Computed values

crystal & space group & method & remark & result \\
\hline
BaPb3Te4 & Cmmm & r²SCAN+rVV10 & - & largest principal effective mass of holes 0.59 m₀; VB1–VB2 splitting at the VBM 0.44 eV; minimum energy spacing between the highest and second-highest valence bands near the band edge 0.04 eV; splitting between the spin-up and spin-down valence band maxima 0.00 eV \\
Sc$_2$SrSe$_4$ & Fd$\bar{3}$m & r2SCAN & - & largest principal effective mass of holes 2.55 m₀; VB1–VB2 splitting at the VBM 0.00 eV; minimum energy spacing between the highest and second-highest valence bands near the band edge 0.00 eV; splitting between the spin-up and spin-down valence band maxima 0.00 eV \\
MgOHF & Pnma & r2SCAN & or more & largest principal effective mass of holes 50 m₀ \\
InS & Pnnm & r2SCAN & - & largest principal effective mass of holes 1.21 m₀; VB1–VB2 splitting at the VBM 0.85 eV; minimum energy spacing between the highest and second-highest valence bands near the band edge 0.51 eV; splitting between the spin-up and spin-down valence band maxima 0.00 eV \\
BaTe$_3$O$_7$ & P2$_1$/c & r2SCAN & - & largest principal effective mass of holes 23.66 m₀; VB1–VB2 splitting at the VBM 0.13 eV; minimum energy spacing between the highest and second-highest valence bands near the band edge 0.00 eV; splitting between the spin-up and spin-down valence band maxima 0.00 eV \\
Al$_2$MgSe$_2$S$_2$ & R$\bar{3}$m & r²SCAN+rVV10 & or more & largest principal effective mass of holes 50 m₀ \\
PbSn3O8 & P3221 & r2SCAN & or more & largest principal effective mass of holes 50 m₀ \\
Zn$_2$CaP$_2$ & P$\bar{3}$m1 & r²SCAN+rVV10 & - & largest principal effective mass of holes 0.67 m₀; VB1–VB2 splitting at the VBM 0.00 eV; minimum energy spacing between the highest and second-highest valence bands near the band edge 0.00 eV; splitting between the spin-up and spin-down valence band maxima 0.00 eV \\
DyAgTe2 & P-421m & r2SCAN & - & largest principal effective mass of holes 0.52 m₀; VB1–VB2 splitting at the VBM 0.21 eV; minimum energy spacing between the highest and second-highest valence bands near the band edge 0.14 eV; splitting between the spin-up and spin-down valence band maxima 0.00 eV \\